Simulation summary

formula & symmetry & system & method & result \\
\hline
ordered Sc$_{0.5}$Ga$_{0.5}$N & P$\bar{3}$m1 & in the ScAlN$_{2}$ lattice & evGW@r2SCAN & theoretical minimum vertical band gap 2.208 eV \\
Pb3SnSe2Te2 & R3m & - & r2SCAN & formation energy -0.52 eV atom⁻¹ \\